WC run on Sr3AsBi (Pmmn), (100) surface, 9.6 Å film finished: electron affinity (EA) = 3.50 eV
DFT (PBEsol) run on Zr4PtCu, (100)-oriented slab, ≈10-Å-thick layer finished: work function Φ = 3.37 eV
r2SCAN meta-GGA run on (11-20) rhombohedral MnFe3Co3 surface (R3m, #160), t_film = 4.9 Å finished: net magnetic moment μ = 2.65 μB/atom
r²SCAN+SOC run on monoclinic La5YAs6 (C2/m, #12), v_As⁰ (site 2 of 2), 36-site supercell, all Δμ = 0 relative to the elemental phases (remark: doubtful: it includes the strain energy of another functional's geometry) finished: defect formation energy = 3.74 eV
DFT (PBEsol) run on orthorhombic Fe3Co4NiB4 (Amm2, #38), Cr_Fe (next to 4 B, 6 Co, 4 Fe and 1 Ni), site fraction 1/9 finished: average DOS within approximately ±0.4 eV of the Fermi level = 0.952 states/eV per atom, near-EF spin polarization = -28.41 %, total magnetization of the cell = 23.63 Bohr magnetons, largest single-site spin moment (m_max) = 1.839 Bohr magnetons
DFT (PBEsol) run on (0 1 0) monoclinic NaAlSe2 surface (C2/c, #15), t_film = 8.8 Å finished: VBM depth below vacuum = 5.92 eV
DFT-LDA run on CrGeO4 (I41md), (110) surface, 8.8 Å film (remark: doubtful: it includes the strain energy of another functional's geometry) finished: E_surf = 1.55 J/m²
r2SCAN meta-GGA run on SrMnRhGe2, (100) film, about 8 Å thick, with Cu for the outermost Mn (remark: doubtful) finished: work function Φ = 3.86 eV
r2SCAN meta-GGA run on tetragonal PtPdCu6 (P4/mmm, #123), Zn_Pd, site fraction 1/4 finished: cell length a = 3.670 angstrom, lattice constant c = 7.354 angstrom, mean distance between the dopant and its 12 nearest neighbours = 2.576 angstrom, relative variation of the volume per atom = -0.459 %
r²SCAN+SOC run on tetragonal TaW2Mo3 (P4/mmm, #123), vanadium substituting for Ta, site fraction 1/4 finished: average DOS within approximately ±0.4 eV of the Fermi level = 0.457 states/eV per atom
DFT (PBEsol) run on (0 0 1) orthorhombic AuAsTe surface (Pnma, #62), t_film = 8.6 Å finished: avg. NN distance rNN = 2.508 angstrom, distance between the top and bottom atomic planes of the slab = 8.030 angstrom, minimum distance between any two atoms = 2.412 angstrom
r2SCAN meta-GGA run on NbS2 (R3m) (remark: doubtful: it includes the strain energy of another functional's geometry) finished: E_f = -1.20 eV/atom [observed: NbS2 (phase not stated): formation enthalpy = -356 kJ/mol (298.15 K)]